First-principles data

| Formula | Space group | System | Method | Work function φ [eV] |
|---|---|---|---|---|
| CaY2Ga6 | P6/mmm | (30-32) surface | r2SCAN | 3.9 |
| rhodium silicide (RhSi) | No. 14 | (1 0 $\bar{2}$) face | r2SCAN | 4.8 |
| Ca-Pt-Ga compound CaPtGa$_4$ | No. 63 | (1 1 2) face | r2SCAN+rVV10 | 4.1 |
| bismuth indium telluride (Bi$_2$In$_2$Te$_5$) | No. 164 | (0001) face | r2SCAN+rVV10 | 5.0 |
| scandium monochloride (ScCl) | No. 166 | (0001) face | r2SCAN+rVV10 | 4.2 |
| zirconium dodecaboride (ZrB$_{12}$) | No. 225 | (1 1 0) face | r2SCAN+rVV10 | 4.1 |
| YZr5N4 | C2/m | (201) surface | r2SCAN | 3.8 |
| rock-salt LaAs | Fm-3m | (100) surface | r2SCAN | 3.8 |
| Cs-Au-Bi compound CsAu$_2$Bi$_2$ | No. 11 | (1 0 0) face | r2SCAN+rVV10 | 3.5 |
| hafnium titanium nitride (HfTiN$_2$) | No. 12 | (1 0 1) face | r2SCAN | 2.4 |
| zirconium niobium germanide (ZrNbGe) | No. 62 | (1 1 2) face | r2SCAN | 3.9 |
| V2C | Pbcn | (221) surface | LDA | 3.5 |